SrCaNb2O6 in P4/mmm
functional: LDA
density of states within about 0.2 eV of the Fermi level: 0.250 states/eV per atom